{"formula": "Mg₃ZnGe₂O₈", "sg": "No. 166", "xc": "rigid-ion Morse (force field)", "remark": "without LO-TO splitting", "highest-frequency Γ mode without LO–TO splitting [cm⁻¹]": 881}
{"formula": "Os₄Si₃Ge", "sg": "No. 146", "xc": "PET-OMAD-S (machine-learned potential)", "remark": "without LO-TO splitting", "highest-frequency Γ mode without LO–TO splitting [cm⁻¹]": 461}